formula	space group	system	theory	phonon thermal conductivity [W m-1 K-1]	k_L (no isotope scattering) [W m-1 K-1]	lattice thermal conductivity κ_L for 100 nm grains [W m-1 K-1]	phononic thermal diffusivity [mm²/s]	isochoric heat capacity Cv [MJ/(m³ K)]	heat-capacity-weighted anharmonic linewidth (% of frequency)
BaCaSn	Pnma	at 600 K	r2SCAN meta-GGA	0.79	0.79	0.65	0.73	1.08	3.3
Nb8 O14 Sr1	#55	at a temperature of 600 K	r2SCAN meta-GGA	2.0	2.0	1.8	0.63	3.14	3.9